NaScRh₂ in Fm3̄m, No. 225 | r²SCAN | formation energy from the elements -0.27 eV per atom
YCuTe₂ in P3m1, No. 156 | r2SCAN+rVV10 | formation energy from the elements -1.05 eV per atom
MgBe₂As₂ in P3̄m1, No. 164 | r²SCAN | formation energy from the elements -0.44 eV per atom
Zr2PdSb3 in P-4m2 | rev-vdW-DF2 | formation energy from the elements -0.62 eV per atom